Computed values

## LiSrLa5Mo2Tc3O18 in P1
hybrid DFT (HSE06) results
largest atom-resolved magnetic moment: 1.64 Bohr magnetons
saturation magnetisation μ_0M_s: 0.09 T
FM stabilisation energy against the most favourable competing order: -193 meV per magnetic atom

## BiMoO4 in C2/c
DFT (r2SCAN) results
largest atom-resolved magnetic moment: 0.49 Bohr magnetons
saturation magnetisation μ_0M_s: 0.13 T
Fermi-level spin polarization magnitude: 80 %
FM stabilisation energy against the most favourable competing order: 23 meV per magnetic atom

## FeScAlCrTe6 in P21/m
r2SCAN+rVV10 results
largest atom-resolved magnetic moment: 3.40 Bohr magnetons
saturation magnetisation μ_0M_s: 0.00 T
FM stabilisation energy against the most favourable competing order: -90 meV per magnetic atom

## AgBiRuO4 in P-1
r2SCAN+rVV10 results
largest atom-resolved magnetic moment: 0.66 Bohr magnetons
saturation magnetisation μ_0M_s: 0.00 T
Fermi-level spin polarization magnitude: 0.00 %
FM stabilisation energy against the most favourable competing order: -14 meV per magnetic atom